Computed values

Cs$_2$Hf$_2$O$_5$ [#12] | r²SCAN0 | magnetic moment 0.0 μB per atom
HgMg$_2$Se$_3$ [#9] | HSEsol | magnetic moment 0.0 μB per atom
Cu$_7$Te$_4$ [#164] | r²SCAN+rVV10 | magnetic moment 0.0 μB per atom
CdCoO$_7$P$_2$ [#5] | r²SCAN+U | magnetic moment 0.0 μB per atom
B$_6$BaKO$_{12}$Y [#146] | r2SCAN meta-GGA | magnetic moment 0.0 μB per atom
SiTe$_4$Zn$_2$ [#121] | r2SCAN meta-GGA | magnetic moment 0.0 μB per atom
ordered PbTe$_{0.5}$Se$_{0.5}$ [#166] | r2SCAN meta-GGA | magnetic moment 0.0 μB per atom
Rb2OsO5 [I4mm] | r2SCAN meta-GGA | magnetic moment 0.0 μB per atom